Calculations on a Si atom (bonded to 4 O, and to Si of the surface) of intact adsorbed Si(OEt)4 on bare (001) surface of C54-TiSi2 (adsorbed at a surface density of 0.64 × 10¹⁴ per cm²) with r2SCAN on r2SCAN+rVV10 geometries (remark: the thin slab distorts; the surface is metastable, as it has a lower form) yield a Bader charge of Si (ground state) of 2.38 e, a Bader charge of Si (with the core hole, counting its charge) of 2.07 e and an adsorbate's gain of Bader electrons with the core hole (which overstates the charge transfer) of 0.94. Calculations on a surface Si atom (bonded to 3 Si, and to C of the adsorbate; 2.0 Å below the adsorbate-free surface's top heavy atom) beside reacted InMe3 (split into C2H6BrIn (with Br from the slab, with no bond to the surface) and CH3 (on Si)) on Si(100)-(2×1), with one Br on each dimer atom (coverage 0.85 per nm²) with r2SCAN on r2SCAN+rVV10 geometries (remark: other products may be lower) yield a Bader charge of Si (ground state) of 0.93 e and a Bader charge of Si (with the core hole, counting its charge) of -0.63 e. Calculations on a surface Si atom (bonded to 4 Ni and Si, and to N of the adsorbate; 0.1 Å above the adsorbate-free surface's top heavy atom) beside intact adsorbed SiH2(NHtBu)2 on bare (010) surface of NiSi (space group Pnma, b < a and b < c) (adsorbed at a surface density of 0.44 × 10¹⁴ per cm²) with r2SCAN on r2SCAN+rVV10 geometries (remark: the thin slab distorts; the surface is metastable, as it has a lower form) yield a Bader charge of Si (ground state) of 0.73 e and a Bader charge of Si (with the core hole, counting its charge) of -0.01 e. With r2SCAN meta-GGA, we obtain for Hf on Si's site next to Hf on Si's site in β-Si3N4 (P63/m) (charge 0) a Bader charge of Si (one atom 4.2 Å from the defect's centre) of 3.08 e.